{"compound": "MnRu₂Rh₉", "space_group": "P1̄, #2", "system": "Mössbauer hyperfine parameters of 99Ru", "method": "r²SCAN", "Ru isomer shift relative to Ru metal [mm/s]": -0.02, "Ru quadrupole interaction eQV_zz [mm/s]": 0.10, "EFG Vzz (Ru) [×10²¹ V/m²]": 1.32, "(Vxx − Vyy)/Vzz at the Ru site": 0.78}
{"compound": "SrLa₂Ru", "space_group": "R3̄m, #166", "system": "Mössbauer hyperfine parameters of 99Ru", "method": "r²SCAN", "Ru isomer shift relative to Ru metal [mm/s]": 0.39, "Ru quadrupole interaction eQV_zz [mm/s]": -0.20, "EFG Vzz (Ru) [×10²¹ V/m²]": -2.58, "(Vxx − Vyy)/Vzz at the Ru site": 0.00}